Simulation summary

Formula  Symmetry  System  Theory  Remark  Result
aqueous cleavage of the Zn-O bond of Zn(OH)(H2O)2-OZn(OH)(H2O)2 (a cluster model of an oxide of In, Ga, Zn or Sn, such as IGZO or ITO) by HF2⁻ with NH4⁺  -  3 additional explicit water molecules, 1 M preassociated etchant, incoming ligand binds to the metal first  B3LYP-D4/C-PCM  this method missed its lab check; the metal has fewer neighbors than in many solids, so may react far more easily than its film; the metal may hold too few waters; ωB97M-V's barriers on metals are below measured ones; forms with a further bridge, which can be much lower, were left out  Gibbs free energy rise ΔG (25 °C, between the two barrier-defining points of ωB97M-V) 44.2 kJ/mol
interstitial H in amorphous In-Ga-Zn oxide (In:Ga:Zn = 3:1:2)  -  168-atom sample no. 3  HSE06 (relaxed in HSE06)  a learned potential made the glass; not checked against measurements; the RPA puts such levels lower in energy  (+1/-1) transition level below the conduction band minimum (most stable site for each charge state, hydride only for charge -1) -0.98 eV; (+1/-1) charge transition level below the conduction band minimum, between the most stable site of each charge state -0.67 eV
gas-phase reaction Al(iPr-amd)(C2H5)2 → AlH(iPr-amd)(C2H5) + C2H4  -  iPr-amd: N,N'-diisopropylacetamidinate  ωB97M-V//PBE0-D3(BJ)  this method missed its lab check  enthalpy change for the reaction at 298 K 123.7 kJ/mol
tungsten trioxide (WO$_3$)  P2$_1$/c  Ru$_{W}$ defect  r²SCAN with HSE06 band edges  less sure for a partly filled d or f shell; a charge may not be stable; the host's gap is unsure  (2+/+) CTL above the VBM 1.12 eV; (2+/+) CTL below the CBM 1.98 eV; (+/0) CTL above the VBM 1.29 eV; (+/0) CTL below the CBM 1.82 eV
Ga vacancy near the interface of Al2O3 on GaN(0001)  -  0.8 Å into the GaN from interface 1 (Ga-face (0001) GaN against Al$_2$O$_3$), site bonded to 3 N + 1 O  HISS  one site in one model; the defect moves or rebonds away from this site; includes a wider rearrangement of the stack; not converged with the cell's size; a broken-symmetry spin state; the same calculation in HSE06 missed its lab check  U_eff (q = +1) -0.09 eV; U_eff (q = 0) -0.43 eV
an isolated pair of neutral H and Nb atoms  -  lowest electronic state found, relative to the separate atoms  scalar-relativistic r²SCAN  not checked against measurements  E$_{int}$ at R = 0.25 Å 542.3 eV; E$_{int}$ at R = 0.3 Å 375.7 eV; E$_{int}$ at R = 0.35 Å 271.6 eV; E$_{int}$ at R = 0.4 Å 200.5 eV; E$_{int}$ at R = 0.45 Å 149.1 eV; E$_{int}$ at R = 0.5 Å 111.6 eV
beta-silicon nitride  -  Ge$_{Si}$-V$_{Si}$ pair, charge -1, spin 1/2, about C1 symmetry, nucleus: N with 3 Si at 1.74 to 1.75 Å, 2.6 Å from the atom with the most spin  HSE  -  isotropic hyperfine parameter A$_{iso}$ of ¹⁴N 11.3 MHz; axial part b of the ¹⁴N hyperfine interaction (A∥ = a$_{iso}$ + 2b) 5.18 MHz; ¹⁴N nuclear quadrupole coupling constant -1.92 MHz; η$_Q$ 0.19; Voronoi atomic spin population ρ 0.091 electrons; s-orbital spin population in the atom's PAW sphere 0.005 electrons
surface reaction CHCHCHCHCCHC* + O* ⟶ CHCCHCHCCHC* + OH* on the Ru(10$\bar{1}$1) slab  -  -  RPBE//rev-vdW-DF2  -  E$_a$ relative to separately adsorbed reactants 1.44 eV
the aqueous cleavage of the Si-O bond of Si(OH)3-OSi(OH)3 (a cluster model of SiO2) by H2F3⁻  -  3 further explicit waters, etchant at 1 mol/L, associative path  r²SCAN-D4/SMD//B3LYP-D4  this method missed its lab check  ΔG‡ at 25 °C (maximum rise in G from the reactants or any prior minimum) 40.8 kJ/mol; log₁₀(k$_{TST}$/s⁻¹) per bond (25 °C, [etchant] = 1 M) 5.6
α-cristobalite SiO2(101) with 4.9 single silanols per nm²  -  surface O atom (bonded to Si, and to Hf of the adsorbate; 0.3 Å below the adsorbate-free surface's top heavy atom) beside the adsorbed product of the step O-Hf(NEtMe)3* + H → O-Hf(NEtMe)2* + HNEtMe (earlier: Hf(NEtMe)4 binds at O-H and loses NEtMe as HNEtMe), coverage 0.61 per nm²  PBEsol ΔSCF on r²SCAN+rVV10 geometries  its lab check passed, but had no case like this; the product may have lower forms  O 1s core ionization energy (relative to the vacuum level of the surface with no adsorbate, calibrated using one experimental peak) 536.39 eV; ΔE$_B$(O 1s) relative to the substrate line -1.55 eV
near-interface Si dangling bond with three O neighbours in SiO$_2$/Si(001) (model 2)  -  2.6 Å into the amorphous SiO2 from interface 1, total charge 0, reaction: Si• + H2O → Si-OH + H  HISS  one path at one site in one model; not checked against measurements  E$_{IS}$ − E(DB⁰) − E(H$_2$O, gas) -0.14 eV; saddle-point energy relative to the neutral dangling bond and H$_2$O at infinite separation 0.96 eV; final-state energy on the reaction path, measured from the unreacted neutral dangling bond and isolated H$_2$O -0.63 eV
the reaction SiHCl2* → SiCl2* + H* on Co/Si-terminated CoSi(100)  -  -  rev-vdW-DF2  -  Si–H distance in the transition state, breaking bond 2.22 Å; imaginary frequency of the transition state (magnitude, rigid slab) 311 1/cm; transition-state net Bader charge of the adsorbate -0.08 e; ZPE correction to the forward barrier -0.05 eV